Calculated properties

C1 N1 Zr2 [R-3m] by r2SCAN → formation energy from the elements -1.5 eV atom⁻¹
F8 Mo1 Rb2 [Pnma] by r²SCAN+rVV10 → formation energy from the elements -2.9 eV atom⁻¹
Be4 Cd3 Mo1 P16 Sn8 [I-4] by r²SCANh → formation energy from the elements -0.2 eV atom⁻¹
As1 O24 Sc7 Y8 [P-1], no spin by r²SCAN0 → formation energy from the elements -3.7 eV atom⁻¹
Mg6 Pt5 Zn1 [P2/m] by r2SCAN → formation energy from the elements -0.8 eV atom⁻¹
Cu16Cd8TiSn7Te32 [I-42m] by r2SCAN → formation energy from the elements -0.3 eV atom⁻¹
WNi8 [I4/mmm] by r2SCAN → formation energy from the elements 0.0 eV atom⁻¹
Bi1 Ca1 Se4 Y1 [P2/m] by r²SCAN+rVV10 → formation energy from the elements -1.6 eV atom⁻¹